LuAl$_{23}$B$_{48}$ in #166, element: Lu by r2SCAN, harmonic => r2SCAN frequency of the lowest optical mode at Γ (negative values denote imaginary frequencies) 123 cm⁻¹, r2SCAN maximum zone-center phonon frequency without the nonanalytic correction 1009 cm⁻¹, r2SCAN frequency of the softest cell-doubling mode (imaginary shown as negative) 81 cm⁻¹, frequency of the most unstable phonon mode from r2SCAN (negative, or 0 if all modes are stable) 0 cm⁻¹, r²SCAN maximum phonon frequency ω$_{max}$ 1009 cm⁻¹, mean vibrational frequency from the r²SCAN functional 503 cm⁻¹
TiGe in #62 by r2SCAN, harmonic => r2SCAN frequency of the lowest optical mode at Γ (negative values denote imaginary frequencies) 107 cm⁻¹, r2SCAN maximum zone-center phonon frequency without the nonanalytic correction 303 cm⁻¹, r2SCAN frequency of the softest cell-doubling mode (imaginary shown as negative) 76 cm⁻¹, frequency of the most unstable phonon mode from r2SCAN (negative, or 0 if all modes are stable) 0 cm⁻¹, r²SCAN maximum phonon frequency ω$_{max}$ 307 cm⁻¹, mean vibrational frequency from the r²SCAN functional 210 cm⁻¹
K$_2$Sb$_4$O$_{11}$ in #12 by r2SCAN, harmonic => r2SCAN frequency of the lowest optical mode at Γ (negative values denote imaginary frequencies) 21 cm⁻¹, r2SCAN maximum zone-center phonon frequency without the nonanalytic correction 848 cm⁻¹, r2SCAN frequency of the softest cell-doubling mode (imaginary shown as negative) 19 cm⁻¹, frequency of the most unstable phonon mode from r2SCAN (negative, or 0 if all modes are stable) 0 cm⁻¹, r²SCAN maximum phonon frequency ω$_{max}$ 856 cm⁻¹, mean vibrational frequency from the r²SCAN functional 365 cm⁻¹
Ga$_3$F$_8$ in #15 by r2SCAN, harmonic => r2SCAN frequency of the lowest optical mode at Γ (negative values denote imaginary frequencies) 25 cm⁻¹, r2SCAN maximum zone-center phonon frequency without the nonanalytic correction 660 cm⁻¹, r2SCAN frequency of the softest cell-doubling mode (imaginary shown as negative) 16 cm⁻¹, frequency of the most unstable phonon mode from r2SCAN (negative, or 0 if all modes are stable) 0 cm⁻¹, r²SCAN maximum phonon frequency ω$_{max}$ 661 cm⁻¹, mean vibrational frequency from the r²SCAN functional 298 cm⁻¹